Ca3Pm3TlSnN2 in R-3m was studied in HSE06, where its bulk modulus K at the HSE06 level equals 68 GPa, its shear modulus calculated with the HSE06 hybrid functional equals 56 GPa and its Young's modulus E from the HSE06 hybrid functional equals 132 GPa. KBC2O6 in No. 5 was studied in HSE06, where its bulk modulus K at the HSE06 level equals 28 GPa, its shear modulus calculated with the HSE06 hybrid functional equals 17 GPa, its Young's modulus E from the HSE06 hybrid functional equals 41 GPa, its ratio of minimum linear compressibility to volume compressibility equals -38.2 % and its minimum single-crystal shear modulus G_min equals 3.3 GPa.